monoclinic hafnium oxide, (V_O + V_O) complex, charge -1, spin 1/2, on the O site with 4 Hf at a mean 2.20 Å and the O site with 4 Hf at a mean 2.20 Å, about Ci symmetry, nucleus: Hf with 7 O at 2.04 to 2.24 Å, 4.05 Å from the atom with the most spin, mean of 2 alike / HSE06 (remark: hardly checked against measurements for such a metal; the orbital term is left out, and may be large; the isotropic part lacks core polarization) / isotropic component of the ¹⁷⁷Hf hyperfine tensor 4.58 MHz / ¹⁷⁷Hf anisotropic hyperfine parameter b (A∥ = a + 2b) -0.10 MHz